Calculated properties

Task: estimate the HSE06 ΔSCF on r2SCAN geometries result for an O atom (neighbours Ga at 1.87 Å (which has 4 O), Ga at 1.93 Å (4 O), Ga at 1.94 Å (5 O); 2.69 Å from the defect) at an O vacancy (charge +2; the missing O was bonded to 1 In, 2 Ga and 1 Zn; nearest metals Zn at 2.2 Å, Ga at 2.3 Å, Ga at 2.3 Å, In at 2.5 Å and Ga at 3.3 Å) in amorphous In-Ga-Zn oxide (In:Ga:Zn = 2:3:1) (remark: not checked against measurements; a learned potential made the glass; includes a lasting rearrangement of the glass; without the cell's charged background, about 0.2 eV higher per unit of positive charge).
Answer: EB(O 1s) − ⟨EB(O 1s, defect-free film)⟩ 0.92 eV